Computed values

1. Br-loss channel forming SnH⁻ in DEA to gaseous SnHBr: ωB97M-V//ωB97X-D3(BJ) (remark: not checked against measurements) thermochemical threshold at 0 K 2.14 eV
2. the gas-phase dissociative electron attachment e⁻ + AlH2F → AlH2⁻ + F: r2SCAN-D4//ωB97X-D3(BJ) (remark: not checked against measurements) thermochemical threshold at 0 K 5.72 eV
3. gas-phase EI fragmentation C2F5COF + e⁻ → [CF3CF2CO]⁺ + F + 2e⁻, parent molecule: pentafluoropropionyl fluoride: B2GP-PLYP-D3(BJ)//ωB97X-D3(BJ) (remark: this method's mean absolute error is over its lab check's limit) thermochemical threshold at 0 K 13.49 eV
4. gas-phase EI fragmentation SnH3I + e⁻ → [SnH2I]⁺ + H + 2e⁻: PBE0-D3(BJ)//ωB97X-D3(BJ) (remark: not checked against measurements) thermochemical threshold at 0 K 10.52 eV
5. gas-phase EI fragmentation PtCl2(CO) + e⁻ → [PtCl(CO)]⁺ + Cl + 2e⁻: PBE0-D3(BJ)//ωB97X-D3(BJ) (remark: not checked against measurements) thermochemical threshold at 0 K 12.43 eV
6. gas-phase ion-pair formation e⁻ + TaCl5(thf) → TaCl5⁻ + THF⁺ + e⁻, thf: tetrahydrofuran: r2SCAN-D4//ωB97X-D3(BJ) (remark: not checked against measurements) thermochemical threshold at 0 K 7.64 eV
7. gas-phase dissociative ionization e⁻ + PCl2(NEtMe) → PCl(NEtMe) + Cl⁺ + 2 e⁻: B2GP-PLYP-D3(BJ)//ωB97X-D3(BJ) (remark: not checked against measurements) thermochemical threshold at 0 K 16.32 eV
8. the gas-phase dissociative electron attachment e⁻ + BCl(OH) → BCl + OH⁻: PBE0-D3(BJ)//ωB97X-D3(BJ) (remark: not checked against measurements) thermochemical threshold at 0 K 3.25 eV
9. gas-phase ion-pair formation e⁻ + Sn(tBu)(NMe2) → Sn(tBu)⁺ + NMe2⁻ + e⁻: r2SCAN-D4//ωB97X-D3(BJ) (remark: not checked against measurements) thermochemical threshold at 0 K 8.65 eV
10. reaction SiHCl3(g) + e⁻ → SiHCl2⁺(g) + Cl⁻(g) + e⁻: r2SCAN-D4//ωB97X-D3(BJ) (remark: not checked against measurements) thermochemical threshold at 0 K 8.96 eV
11. the gas-phase dissociative ionization e⁻ + APTES → CH3CH2OSi(CH2CH2CH2)(OCH2CH3)2 + NH2⁺ + 2 e⁻, parent molecule: (3-aminopropyl)triethoxysilane: r2SCAN-D4//ωB97X-D3(BJ) (remark: not checked against measurements) thermochemical threshold at 0 K 14.37 eV
12. gas-phase electron-impact dissociative ionization e + SnCl(NH2)2 → SnCl(NH2)⁺ + NH2 + 2e: B2GP-PLYP-D3(BJ)//ωB97X-D3(BJ) (remark: not checked against measurements) thermochemical threshold at 0 K 10.11 eV
13. gas-phase dissociative electron attachment e⁻ + GeCl3(NHMe) → GeCl3⁻ + NHMe: PBE0-D3(BJ)//ωB97X-D3(BJ) (remark: not checked against measurements) thermochemical threshold at 0 K -0.59 eV
14. gas-phase dissociative ionization e⁻ + nPr → CH3CH2CH⁺ (rearranged) + H + 2 e⁻, parent molecule: propyl radical: CCSD(T)//ωB97X-D3(BJ) (remark: not checked against measurements) thermochemical threshold at 0 K 11.06 eV
15. the gas-phase dissociative ionization e⁻ + YO(OH) → Y(OH)⁺ + O + 2 e⁻: B2GP-PLYP-D3(BJ)//ωB97X-D3(BJ) (remark: not checked against measurements) thermochemical threshold at 0 K 12.19 eV
16. gas-phase dissociative electron attachment e⁻ + GaMe3(NMe3) → GaMe2(NMe3)⁻ + CH3: ωB97M-V//ωB97X-D3(BJ) (remark: not checked against measurements) thermochemical threshold at 0 K 2.91 eV